Relaxed structures from a DFT study of a regular Hf-O bond near the interface of HfO2 on Si(001)

They can include metastable forms and reference structures, such as a clean host or a free molecule. Learned potentials proposed many of the starting structures, and made any amorphous part.

A reaction's end (H6Hf39O91Si104), relaxed in r2SCAN:
240
Lattice="10.8885 0 0 0 10.8885 0 -0.3885 -0.5417 31.6355" pbc="T T T"
O 1.319 9.352 0.155
O 1.186 4.152 0.275
Si 7.636 8.384 0.388
Si 0.154 10.487 0.398
Si 5.354 10.71 0.424
Si 2.402 3.079 0.544
Si 7.438 3.186 0.73
Si 5.822 4.98 0.725
Si 10.866 5.197 0.651
Si 2.384 8.223 0.68
Si 1.228 1.321 1.672
Si 9.319 9.487 1.69
Si 6.527 1.344 1.833
Si 9.295 4.034 1.918
Si 3.966 4.117 1.926
Si 6.687 6.801 1.896
Si 3.918 9.506 1.87
Si 1.133 6.756 1.966
Si 8.005 -0.009 3.102
Si 10.718 2.612 3.136
Si 2.542 0.022 3.166
Si 5.272 8.135 3.22
Si 10.619 8.162 3.195
Si 5.21 2.666 3.274
Si 2.579 5.454 3.269
Si 8.043 5.478 3.289
Si 9.343 1.317 4.532
Si 1.18 4.026 4.52
Si 1.145 9.535 4.511
Si 6.655 9.528 4.516
Si 3.862 1.324 4.614
Si 6.615 4.074 4.566
Si 3.901 6.821 4.616
Si 9.372 6.815 4.645
Si 5.278 -0.03 5.905
Si 10.686 -0.023 5.913
Si 2.514 2.703 5.938
Si 7.992 2.702 5.896
Si 5.257 5.432 5.942
Si 10.747 5.41 5.916
Si 2.505 8.184 5.91
Si 7.974 8.181 5.931
Si 1.147 1.348 7.277
Si 6.622 1.347 7.273
Si 3.883 4.069 7.294
Si 9.354 4.068 7.256
Si 1.188 6.789 7.291
Si 6.621 6.812 7.279
Si 3.895 9.518 7.26
Si 9.335 9.519 7.3
Si 2.538 -0.002 8.604
Si 5.265 2.715 8.638
Si 10.691 2.717 8.636
Si 8.006 5.45 8.603
Si 5.235 8.15 8.628
Si 10.694 8.145 8.643
Si 7.969 -0.01 8.655
Si 2.531 5.424 8.667
Si 3.864 1.365 9.98
Si 9.338 1.365 9.996
Si 1.14 4.071 10.029
Si 6.657 4.101 9.962
Si 3.918 6.771 10.006
Si 9.342 6.781 10.017
Si 1.196 9.518 9.963
Si 6.577 9.514 10
Si 5.21 0.017 11.34
Si 10.733 0.005 11.31
Si 8.015 2.774 11.34
Si 2.535 8.137 11.315
Si 7.925 8.117 11.341
Si 2.51 2.708 11.375
Si 5.297 5.41 11.357
Si 10.686 5.432 11.423
Si 6.568 1.465 12.614
Si 9.331 9.52 12.575
Si 3.912 4.06 12.699
Si 1.225 6.793 12.728
Si 3.849 9.508 12.677
Si 1.139 1.36 12.76
Si 9.327 4.082 12.833
Si 6.61 6.753 12.784
Si 8.002 0.111 13.798
Si 10.631 8.141 13.952
Si 5.23 8.193 14.038
Si 2.461 -0.084 14.065
Si 5.213 2.698 14.112
Si 2.686 5.477 14.089
Si -0.106 2.78 14.205
Si 7.906 5.374 14.249
Si 6.745 9.598 15.11
Si 9.202 1.398 15.331
Si 3.944 1.128 15.39
Si 9.464 6.719 15.43
Si 1.03 9.473 15.392
Si 1.458 4.087 15.53
Si 3.956 6.92 15.551
Si 6.399 4.075 15.669
Si 8.125 8.332 16.425
Si 10.261 -0.245 16.578
Si 1.959 7.701 16.58
Si 5.535 -0.084 16.69
Si 0.396 5.844 16.708
Si 7.573 2.352 16.785
Si 2.909 2.618 16.827
Si 5.043 5.499 17.175
O 9.145 9.489 17.198
O 6.475 1.176 17.299
O 6.939 7.74 17.317
H 4.992 2.248 17.789
O 3.523 5.081 17.817
O 1.899 2.006 17.911
O 4.255 2.879 17.893
O 4.972 9.895 17.949
H 8.254 2.854 18.006
H 2.971 5.854 17.993
H 2.19 8.093 17.995
O 10.516 0.388 18.07
O 0.059 5.443 18.24
O 5.872 5.828 18.561
Hf 5.998 8.007 19.083
Hf 9.225 10.213 19.346
O 7.74 8.951 19.44
Hf 0.952 1.355 19.486
O 3.911 7.869 19.588
O 1.665 10.255 19.576
Hf 3.678 9.996 19.713
O 10.567 2.836 19.81
O 8.082 0.895 19.89
O 8.617 6.158 19.867
O 4.348 1.047 19.987
Hf 10.148 4.857 19.968
O 6.038 3.012 20.082
Hf 4.016 3.196 20.235
O 10.141 8.722 20.319
O 2.512 4.552 20.509
Hf 6.872 4.97 20.473
O 5.501 9.702 20.619
O 8.535 3.794 20.693
O 10.47 0.356 20.825
Hf 6.266 0.873 20.811
O 6.548 7.134 20.806
O 2.131 1.999 21.017
O 4.847 5.058 21.065
Hf 3.354 6.608 21.166
Hf 8.424 7.839 21.209
Hf 9.216 2.016 21.403
Hf 0.872 9.556 21.496
O 0.364 5.27 21.552
O 1.54 7.627 21.604
O 2.965 10.059 21.649
O 7.641 9.899 21.901
O 7.324 1.935 22.211
O 4.109 2.853 22.277
Hf 1.68 3.799 22.284
O 9.157 6.327 22.446
O 4.43 7.664 22.354
O 6.922 4.936 22.524
O -0.204 2.815 22.571
O 5.273 0.433 22.669
Hf 3.236 0.858 22.741
Hf 5.728 9.092 22.769
O 10.186 8.715 22.858
O 3.064 5.414 22.951
Hf 0.178 6.751 23.023
O 1.077 -0.27 23.285
Hf 5.048 4.507 23.254
O 7.449 7.965 23.279
O 9.236 0.775 23.428
O 2.058 2.242 23.662
Hf 8.643 9.758 23.74
Hf 7.857 6.003 24.044
Hf 0.232 1.469 24.102
Hf 6.816 1.485 24.124
O 0.888 5.034 24.073
O 6.042 3.255 24.448
O 1.66 7.721 24.36
O 3.323 -0.25 24.497
O 5.745 5.994 24.534
O 6.707 10.353 24.461
O 4.994 8.592 24.763
O 9.961 6.653 24.861
Hf 2.646 5.985 24.964
O 3.692 4.228 25.111
O 8.576 4.418 25.231
Hf 1.681 9.575 25.275
O 5.149 1.337 25.597
O 0.284 2.857 25.551
O 8.895 9.614 25.724
O 0.755 0.399 25.812
O 8.027 1.511 25.789
Hf 10.546 4.8 25.785
O 7.676 7.039 25.868
Hf 4.806 10.276 25.902
Hf 5.698 7.258 26.114
Hf 4.41 2.988 26.434
O 3.684 6.836 26.5
O 1.441 5.655 26.563
Hf 9.437 7.769 26.591
O 0.377 8.706 26.745
O 3.079 9.492 26.795
Hf 7.821 3.291 26.861
O 5.961 4.191 26.919
O 6.25 9.2 27.065
Hf 8.035 -0.136 27.327
Hf 0.506 1.826 27.374
O 2.535 2.693 27.36
O 9.801 3.381 27.368
O 9.923 5.99 27.527
O 4.519 0.332 27.945
O 9.845 0.498 27.876
O 7.115 1.701 28.031
Hf 2.363 6.676 28.134
O 6.141 6.734 28.126
O 8.924 8.899 28.232
O 1.458 0.225 28.566
O 3.702 5.291 28.684
Hf -0.046 9.723 28.704
O 4.757 2.954 28.788
O 7.853 4.324 28.755
Hf 3.146 9.938 28.817
Hf 5.884 4.894 28.896
Hf 10.117 4.627 29.033
O 1.663 8.47 29.015
O 0.556 2.98 29.104
O 6.957 -0.443 29.207
Hf 2.531 3.627 29.169
O 1.228 5.374 29.199
O 4.39 8.434 29.244
Hf 6.374 8.482 29.189
Hf 5.659 1.168 29.291
O 7.494 7.356 30.5
O 10.21 10.259 30.519
O 4.426 -0.038 30.641
O 2.79 2.435 30.755
O 5.362 4.879 30.807
H 7.259 2.31 30.884
O 9.777 5.137 30.918
H 2.65 6.999 31.165
O 6.085 9.019 31.581

A reaction's end (H6Hf39O91Si104), relaxed in HSE06:
240
Lattice="10.8885 0 0 0 10.8885 0 -0.3885 -0.5417 31.6355" pbc="T T T"
O 1.331 9.355 0.185
O 1.186 4.142 0.301
Si 7.635 8.389 0.403
Si 0.161 10.483 0.413
Si 5.363 10.713 0.446
Si 2.4 3.073 0.564
Si 5.829 4.972 0.741
Si 10.867 5.187 0.663
Si 2.388 8.225 0.714
Si 7.441 3.182 0.77
Si 1.23 1.316 1.694
Si 9.324 9.484 1.704
Si 6.531 1.336 1.863
Si 9.302 4.031 1.941
Si 3.971 4.108 1.94
Si 6.69 6.799 1.906
Si 3.926 9.508 1.895
Si 1.133 6.747 1.981
Si 8.012 -0.017 3.121
Si 2.547 0.021 3.185
Si 10.723 2.606 3.156
Si 5.278 8.127 3.238
Si 10.62 8.155 3.207
Si 5.211 2.66 3.292
Si 2.583 5.446 3.28
Si 8.046 5.477 3.301
Si 9.35 1.307 4.547
Si 1.188 4.019 4.535
Si 1.15 9.526 4.519
Si 6.663 9.518 4.532
Si 3.868 1.32 4.635
Si 6.623 4.067 4.573
Si 3.906 6.809 4.628
Si 9.376 6.809 4.66
Si 5.286 -0.039 5.918
Si 10.695 -0.035 5.923
Si 7.998 2.693 5.903
Si 5.264 5.418 5.949
Si 10.753 5.403 5.926
Si 2.51 8.174 5.916
Si 7.981 8.172 5.947
Si 2.519 2.699 5.956
Si 1.155 1.334 7.285
Si 6.634 1.335 7.282
Si 3.898 4.057 7.308
Si 9.36 4.056 7.26
Si 1.196 6.78 7.299
Si 6.625 6.797 7.285
Si 3.9 9.505 7.266
Si 9.346 9.508 7.312
Si 2.543 -0.019 8.611
Si 10.701 2.705 8.635
Si 8.006 5.43 8.604
Si 5.242 8.137 8.629
Si 7.982 -0.02 8.663
Si 5.271 2.69 8.651
Si 2.55 5.425 8.67
Si 10.704 8.133 8.654
Si 3.878 1.327 9.996
Si 9.351 1.357 10
Si 1.17 4.054 10.011
Si 6.654 4.085 9.967
Si 3.926 6.777 10.022
Si 9.344 6.76 10.008
Si 1.204 9.508 9.977
Si 6.585 9.498 9.995
Si 10.746 0.003 11.32
Si 8.013 2.753 11.336
Si 2.554 8.15 11.344
Si 7.923 8.095 11.328
Si 5.219 -0.033 11.361
Si 2.531 2.69 11.368
Si 5.295 5.398 11.361
Si 10.714 5.413 11.383
Si 9.327 9.502 12.546
Si 6.57 1.432 12.61
Si 3.925 4.034 12.707
Si 1.229 6.773 12.702
Si 1.182 1.347 12.764
Si 9.368 4.062 12.778
Si 6.614 6.734 12.778
Si 3.877 9.479 12.76
Si 7.978 0.049 13.789
Si 10.655 8.152 13.903
Si 2.527 -0.026 14.128
Si 5.257 2.696 14.115
Si 2.636 5.42 14.072
Si 5.206 8.076 14.12
Si -0.119 2.744 14.168
Si 7.989 5.376 14.166
Si 6.675 9.587 15.129
Si 9.229 1.332 15.281
Si 1.082 9.445 15.334
Si 9.459 6.767 15.371
Si 3.946 1.268 15.518
Si 1.332 4.111 15.523
Si 6.585 4.047 15.566
Si 3.9 6.725 15.619
Si 8.12 8.347 16.403
Si 10.32 -0.278 16.526
Si 1.94 7.67 16.574
Si 5.545 -0.024 16.723
Si 7.655 2.304 16.74
Si 0.321 5.893 16.697
Si 2.946 2.923 16.864
Si 5.127 5.185 17.09
O 9.181 9.49 17.18
O 6.614 1.118 17.279
O 7.004 7.67 17.329
O 4.182 3.851 17.491
H 8.348 2.835 17.939
H 2.137 8.311 17.897
O 10.612 0.407 18.001
O 5.014 9.897 17.963
O -0.125 5.412 18.176
O 2.363 2.32 18.274
O 2.689 5.895 18.314
O 5.741 5.744 18.511
H 3.081 6.712 18.676
Hf 5.998 8.002 19.021
H 2.409 5.318 19.058
Hf 9.251 10.217 19.29
Hf 1.007 1.393 19.445
O 7.732 8.976 19.424
O 1.688 10.299 19.549
O 3.916 7.897 19.59
Hf 3.693 10.009 19.707
O 10.592 2.838 19.795
O 8.101 0.876 19.881
O 4.356 1.054 19.95
O 8.57 6.149 19.881
Hf 10.103 4.856 19.953
O 5.984 3.001 20.08
Hf 3.965 3.127 20.237
O 10.117 8.743 20.319
Hf 6.821 4.953 20.448
O 2.463 4.491 20.495
O 8.505 3.768 20.637
O 5.497 9.723 20.632
O 6.509 7.12 20.735
O 10.497 0.374 20.765
Hf 6.276 0.871 20.79
O 2.098 1.94 21.072
O 4.802 5.058 21.065
Hf 3.38 6.649 21.229
Hf 8.376 7.841 21.174
Hf 9.224 2.006 21.365
O 0.346 5.282 21.532
Hf 0.868 9.583 21.478
O 1.538 7.648 21.599
O 2.962 10.066 21.635
O 7.613 9.915 21.912
O 7.339 1.919 22.194
O 4.05 2.87 22.26
Hf 1.645 3.795 22.287
O 9.147 6.361 22.436
O 4.442 7.696 22.379
O 6.902 4.95 22.497
O -0.223 2.817 22.563
O 5.253 0.471 22.66
Hf 3.195 0.859 22.755
Hf 5.725 9.155 22.788
O 3.044 5.43 22.947
O 10.207 8.743 22.864
Hf 0.167 6.766 23.007
Hf 5.031 4.515 23.243
O 7.43 7.971 23.245
O 1.099 -0.238 23.261
O 9.248 0.756 23.41
O 2.039 2.258 23.681
Hf 8.641 9.751 23.727
Hf 7.845 6.011 24.028
Hf 0.217 1.474 24.099
Hf 6.796 1.486 24.105
O 0.87 5.041 24.064
O 6.013 3.245 24.407
O 1.651 7.721 24.362
O 6.69 10.356 24.442
O 3.319 -0.259 24.505
O 5.743 5.992 24.525
O 4.994 8.597 24.781
O 9.946 6.651 24.851
Hf 2.621 5.981 24.967
O 3.688 4.238 25.103
O 8.556 4.423 25.231
Hf 1.675 9.573 25.279
O 5.138 1.34 25.61
O 0.258 2.854 25.552
O 8.874 9.611 25.715
O 0.744 0.399 25.798
O 8 1.509 25.778
Hf 10.524 4.8 25.78
O 7.664 7.05 25.846
Hf 4.796 10.277 25.918
Hf 5.69 7.253 26.114
Hf 4.388 2.99 26.432
O 3.668 6.828 26.498
O 1.424 5.652 26.56
Hf 9.427 7.77 26.579
O 0.36 8.712 26.738
O 3.068 9.494 26.798
Hf 7.813 3.282 26.865
O 5.951 4.17 26.918
O 6.242 9.193 27.068
Hf 8.031 -0.141 27.327
Hf 0.497 1.822 27.371
O 2.524 2.691 27.363
O 9.792 3.386 27.367
O 9.909 5.99 27.519
O 9.842 0.492 27.873
O 4.517 0.314 27.959
O 7.122 1.69 28.038
Hf 2.352 6.659 28.132
O 6.129 6.725 28.129
O 8.923 8.901 28.221
O 1.451 0.215 28.56
O 7.84 4.318 28.749
O 3.691 5.274 28.689
Hf -0.052 9.721 28.704
O 4.749 2.937 28.786
Hf 3.138 9.929 28.82
Hf 5.868 4.878 28.9
Hf 10.106 4.625 29.032
O 1.659 8.458 29.001
O 0.544 2.976 29.095
O 6.954 -0.453 29.201
Hf 2.515 3.615 29.18
O 1.22 5.361 29.195
Hf 6.367 8.475 29.194
Hf 5.662 1.155 29.295
O 4.388 8.44 29.254
O 7.486 7.368 30.514
O 10.228 10.242 30.529
O 4.445 -0.032 30.662
O 2.771 2.432 30.768
O 5.377 4.845 30.816
H 7.261 2.301 30.924
O 9.785 5.112 30.923
H 2.652 7.007 31.195
O 6.088 9.023 31.604

A reaction's end (H6Hf39O91Si104), relaxed in HSE06:
240
Lattice="10.8885 0 0 0 10.8885 0 -0.3885 -0.5417 31.6355" pbc="T T T"
O 1.335 9.345 0.187
O 1.195 4.141 0.298
Si 7.646 8.382 0.404
Si 0.164 10.47 0.42
Si 5.378 10.714 0.448
Si 2.4 3.06 0.565
Si 5.833 4.958 0.75
Si 10.868 5.177 0.665
Si 2.395 8.214 0.709
Si 7.448 3.171 0.773
Si 1.235 1.303 1.696
Si 9.333 9.469 1.713
Si 6.545 1.326 1.872
Si 9.311 4.016 1.944
Si 3.977 4.088 1.942
Si 6.7 6.789 1.905
Si 3.938 9.496 1.885
Si 1.141 6.735 1.979
Si 8.024 -0.03 3.127
Si 2.559 0.005 3.181
Si 10.731 2.591 3.158
Si 5.287 8.117 3.233
Si 10.632 8.139 3.212
Si 5.22 2.645 3.297
Si 2.59 5.431 3.278
Si 8.056 5.465 3.301
Si 1.199 4.002 4.534
Si 1.165 9.511 4.52
Si 6.674 9.501 4.532
Si 3.879 1.3 4.635
Si 9.364 1.292 4.551
Si 6.634 4.054 4.574
Si 3.918 6.795 4.622
Si 9.388 6.791 4.662
Si 5.298 -0.058 5.917
Si 10.71 -0.05 5.923
Si 8.011 2.678 5.902
Si 5.275 5.407 5.947
Si 10.765 5.383 5.927
Si 2.525 8.156 5.915
Si 7.993 8.155 5.947
Si 2.531 2.679 5.953
Si 1.169 1.317 7.288
Si 6.649 1.315 7.277
Si 3.91 4.041 7.3
Si 9.374 4.036 7.262
Si 1.213 6.758 7.296
Si 6.641 6.78 7.287
Si 3.917 9.484 7.266
Si 9.361 9.491 7.308
Si 2.56 -0.038 8.607
Si 5.292 2.679 8.636
Si 10.712 2.685 8.641
Si 8.024 5.413 8.605
Si 5.258 8.118 8.633
Si 10.721 8.114 8.644
Si 7.998 -0.039 8.66
Si 2.56 5.396 8.669
Si 3.898 1.322 9.974
Si 9.365 1.333 10.005
Si 1.177 4.032 10.022
Si 6.678 4.059 9.964
Si 3.946 6.74 10.014
Si 9.368 6.743 10.004
Si 1.223 9.48 9.968
Si 6.608 9.479 9.997
Si -0.124 -0.029 11.313
Si 5.244 -0.023 11.337
Si 8.035 2.736 11.347
Si 2.568 8.109 11.326
Si 7.952 8.071 11.327
Si 2.549 2.663 11.361
Si 5.316 5.363 11.357
Si 10.721 5.398 11.397
Si 6.583 1.427 12.622
Si 9.351 9.479 12.556
Si 3.938 4.007 12.703
Si 1.252 6.747 12.715
Si 3.894 9.475 12.688
Si 1.203 1.31 12.75
Si 9.378 4.049 12.804
Si 6.65 6.694 12.765
Si 8.008 0.044 13.785
Si 10.669 8.114 13.923
Si 5.267 8.12 14.018
Si 2.544 -0.094 14.093
Si 5.221 2.644 14.132
Si 2.661 5.387 14.086
Si -0.053 2.741 14.151
Si 7.963 5.327 14.221
Si 6.737 9.542 15.112
Si 9.278 1.35 15.238
Si 9.492 6.714 15.395
Si 1.099 9.417 15.353
Si 3.941 1.149 15.51
Si 3.948 6.842 15.496
Si 1.455 3.992 15.561
Si 6.501 3.995 15.638
Si 8.187 8.34 16.414
Si 10.359 -0.246 16.515
Si 1.987 7.633 16.569
Si 5.601 -0.084 16.71
Si 7.691 2.254 16.726
Si 0.39 5.804 16.665
Si 3.209 2.831 17.005
Si 5.142 5.457 17.043
O 6.816 0.928 17.224
O 9.235 9.508 17.173
O 4.838 2.65 17.409
O 7.064 7.744 17.38
O 3.641 4.658 17.58
H 2.891 5.267 17.653
H 8.386 2.789 17.923
O 10.646 0.467 17.98
H 2.228 8.058 17.969
O 5.042 9.906 18.01
H 5.333 2.93 18.234
O 0.034 5.432 18.207
O 2.48 2.401 18.422
O 5.716 5.943 18.496
Hf 5.974 8.053 19.042
Hf 9.27 10.268 19.252
Hf 1.025 1.446 19.462
O 7.703 9.09 19.47
O 1.692 10.344 19.538
O 3.865 7.903 19.609
O 5.882 3.338 19.678
Hf 3.674 10.015 19.733
O 10.587 2.875 19.803
O 8.61 6.22 19.849
O 8.111 0.908 19.892
Hf 10.115 4.894 19.937
O 4.484 1.026 20.098
Hf 3.981 3.164 20.321
O 10.118 8.787 20.27
Hf 6.806 5.031 20.439
O 2.492 4.542 20.539
O 8.483 3.821 20.619
O 5.43 9.587 20.703
O 10.496 0.417 20.758
O 6.536 7.158 20.753
Hf 6.355 0.562 20.884
O 2.111 1.963 21.104
O 4.809 5.086 21.137
Hf 3.31 6.611 21.166
Hf 8.409 7.876 21.165
Hf 9.175 2.057 21.35
O 0.325 5.299 21.535
Hf 0.837 9.607 21.478
O 1.492 7.665 21.601
O 2.917 10.084 21.651
O 7.53 9.96 21.945
O 7.249 1.921 22.138
O 4.145 2.837 22.309
Hf 1.61 3.821 22.304
O 9.122 6.374 22.429
O 4.374 7.624 22.398
O 6.903 4.962 22.507
O -0.258 2.83 22.569
O 5.246 0.371 22.735
Hf 3.209 0.867 22.765
O 10.121 8.751 22.803
Hf 5.649 9.036 22.859
O 3.011 5.406 22.965
Hf 0.139 6.785 23.013
O 1.035 -0.261 23.285
Hf 5.035 4.538 23.273
O 7.416 7.992 23.265
O 9.183 0.782 23.401
O 2.02 2.258 23.674
Hf 8.592 9.771 23.76
Hf 7.832 6.023 24.033
Hf 0.188 1.477 24.089
Hf 6.758 1.492 24.09
O 0.836 5.052 24.063
O 6.082 3.282 24.431
O 1.613 7.731 24.368
O 3.28 -0.256 24.519
O 5.735 6.019 24.54
O 6.682 10.36 24.541
O 4.945 8.592 24.806
O 9.922 6.67 24.851
Hf 2.602 5.988 24.963
O 3.686 4.247 25.125
O 8.545 4.445 25.227
Hf 1.648 9.582 25.292
O 0.237 2.857 25.546
O 5.083 1.375 25.575
O 8.905 9.621 25.718
O 0.708 0.405 25.802
O 7.982 1.519 25.766
Hf 10.504 4.801 25.78
O 7.644 7.066 25.861
Hf 4.785 10.303 25.919
Hf 5.67 7.256 26.154
Hf 4.348 2.996 26.469
O 3.642 6.827 26.507
O 1.4 5.649 26.554
Hf 9.411 7.768 26.593
Hf 7.771 3.293 26.83
O 0.35 8.702 26.764
O 3.057 9.497 26.802
O 5.914 4.192 26.927
O 6.216 9.194 27.078
Hf 8.007 -0.127 27.311
Hf 0.46 1.826 27.37
O 2.482 2.703 27.378
O 9.753 3.381 27.355
O 9.887 5.987 27.52
O 4.496 0.336 27.947
O 9.812 0.494 27.883
O 7.086 1.702 28.012
Hf 2.31 6.653 28.132
O 6.104 6.734 28.154
O 8.893 8.904 28.223
O 1.426 0.218 28.557
O 7.814 4.321 28.742
O 3.652 5.28 28.707
Hf -0.073 9.725 28.709
O 4.721 2.947 28.786
Hf 3.122 9.929 28.811
Hf 5.843 4.88 28.909
Hf 10.052 4.614 29.031
O 1.652 8.46 29.01
O 0.498 2.974 29.102
O 6.946 -0.431 29.192
Hf 2.467 3.622 29.195
O 1.176 5.359 29.191
Hf 6.376 8.494 29.209
Hf 5.643 1.167 29.293
O 4.399 8.481 29.279
O 7.498 7.367 30.514
O 10.22 10.23 30.54
O 4.463 -0.007 30.677
O 2.754 2.418 30.761
O 5.368 4.833 30.825
H 7.262 2.291 30.926
O 9.769 5.095 30.93
H 2.649 6.992 31.186
O 6.107 9.027 31.6
